Computed values

1. Fe2Ni3 in R-3m: DFT (PBEsol) electronic density of states near the Fermi level (within about 0.4 eV) 1.253 states/eV per atom, spin polarization near the Fermi level -49.36 %, largest atomic spin magnetic moment 2.524 μB
2. Ba2NbRuO6 in Fm-3m: DFT (PBEsol) electronic density of states near the Fermi level (within about 0.4 eV) 0.308 states/eV per atom, spin polarization near the Fermi level -55.22 %, largest atomic spin magnetic moment 0.692 μB
3. ordered In0.5Ga0.5Sb in Cm: r2SCAN+rVV10 electronic density of states near the Fermi level (within about 0.4 eV) 0.364 states/eV per atom
4. ordered TiGe0.5Si1.5 in C2: optB88-vdW electronic density of states near the Fermi level (within about 0.4 eV) 0.356 states/eV per atom
5. Zr2CN in P4/mmm, neutral Zr vacancy (next to 2 C and 4 N), 32-atom cell: DFT (PBEsol) electronic density of states near the Fermi level (within about 0.4 eV) 0.205 states/eV per atom
6. RhCoPtAl3 in P4mm, neutral point defect Rh_Pt, 24-atom cell: DFT (PBE) electronic density of states near the Fermi level (within about 0.4 eV) 0.417 states/eV per atom, spin polarization near the Fermi level 16.33 %, total spin moment per cell 2.858 μB, largest atomic spin magnetic moment 0.718 μB
7. Hf3InN4 in Pm-3m, point defect Zr_Hf, 1 in 24: r2SCAN meta-GGA (remark: doubtful) electronic density of states near the Fermi level (within about 0.4 eV) 0.329 states/eV per atom
8. CoPtGeSi in Pm: DFT (PBE) electronic density of states near the Fermi level (within about 0.4 eV) 0.317 states/eV per atom